We ran r2SCAN+rVV10 on the reaction Ta-N + H2 → Ta-H + H-N of one molecule with one Ta-N bond in amorphous Ta3N5 (at one 2.15 Å bond picked as typical, with the attacked Ta bonded to 6 N, and the leaving N to 4 Ta at angles of 77°, 103° and 163° to the bond, in the product) (remark: a learned potential made the glass; the attacked bond doesn't fully break) and found that its q_Bader(attacked Ta) is 2.50 e, its atoms-in-molecules (AIM) net charge of the leaving nitrogen is -1.55 e, its AIM charge on the attacking hydrogen atom from the reactant molecule is -0.41 e and its q_Bader(transferred H) is 0.39 e.